Simulation summary

| formula | case | functional | remark | result |
|---|---|---|---|---|
| layered hexagonal GaN co-doped with 16.7 cat% Mg and 16.7 cat% Zr, held flat | εxx = εyy = 0% referred to the wurtzite phase's (0001) plane, one SQS realization, Ga₃₂Mg₈Zr₈N₄₈ | r²SCAN+rVV10 | not checked against measurements | lattice constant a 3.287 Å; lattice constant c 4.896 Å |
| GaN in the zinc blende structure with magnesium occupying 18.8% of the cation sites and compensating vacancies at 6.25% of the nitrogen sites | zero external stress, random alloy modelled by one Ga₃₉Mg₉N₄₅ SQS | LDA | not checked against measurements | lattice constant a 4.521 Å |
| Ga-doped layered hexagonal Zn₀.₆₇Mg₀.₃₃O with charge-compensating cation vacancies (Ga on 8.33%, vacancies on 4.17% of cation sites), layers held flat | zero external stress, random alloy modelled by one Zn₂₆Mg₁₆Ga₄O₄₈ SQS | PBEsol | not checked against measurements | lattice constant a 3.433 Å; lattice constant c 4.353 Å |
| layered hexagonal AlN co-doped with 12.5 cat% Li and 25 cat% Si, held flat | zero external stress, random alloy modelled by one Al₃₀Si₁₂Li₆N₄₈ SQS | r²SCAN+rVV10 | not checked against measurements | lattice constant a 3.286 Å; lattice constant c 4.053 Å |